Computed values

1. NbRh2Co (space group P4/mmm, #123): PBEsol D(E) averaged from about 0.2 eV below to about 0.2 eV above E_F 0.705 states/eV per atom, average v_F 4.039 10⁵ m/s
2. NbPtS4 (space group P2/m, #10): LDA D(E) averaged from about 0.2 eV below to about 0.2 eV above E_F 0.593 states/eV per atom
3. FeB4 (space group Pnnm): M11-L D(E) averaged from about 0.2 eV below to about 0.2 eV above E_F 0.324 states/eV per atom
4. Mn2W5 (space group C2/m, #12): PBEsol D(E) averaged from about 0.2 eV below to about 0.2 eV above E_F 0.948 states/eV per atom, spin polarization near the Fermi level 36.90 %, largest local magnetic moment (spin contribution) 1.039 μ_B